DFT results

We ran rev-vdW-DF2 on the band of the Si-O stretch of OH bonded to Al and Si (one mode per cell) at the reacting site after the step O-SiMe3* + Al2Me6 → O-Al2Me5* + SiMe4 (earlier: SiMe3(NMe2) binds at O-H and loses NMe2 as HNMe2) on α-cristobalite SiO2(101) with 4.9 single silanols per nm² (1.6 nm² cell) (remark: the product may have lower forms) and found that its mean length of the stretching bonds is 1.692 Å.